Simulation summary

r2SCAN+rVV10 gives HfCl4 adsorbed on a full inhibitor layer of butylphosphonic acid (bound by BuPO3H2 + OH* → PC4H10O3* + H2O; 0.7 per nm²) on methylated a-SiO2 (SiOCH model) with 2.8 Si-CH3 and 1.4 OH per nm² (A = 1.45 nm² per cell) (remark: not checked against measurements; one patch of a glass that a learned potential made; the slab may have a lower form) a molecular E_ads, negative for exothermic adsorption of -1.66 eV. HSE06-D3(BJ)//r2SCAN+rVV10 predicts that bis(dimethylamino)dimethylsilane adsorbed on β-Si3N4(0001) with 6.0 OH/nm² and 6.0 NH/nm² (A = 1.50 nm² per cell) (remark: not checked against measurements; the slab has a lower form) has a molecular E_ads, negative for exothermic adsorption of -1.01 eV. RPBE//r2SCAN+rVV10 gives chlorotrimethylsilane adsorbed on bare Ru(0001) slab (A = 1.01 nm² per cell) (remark: not checked against measurements) a molecular E_ads, negative for exothermic adsorption of 0.34 eV.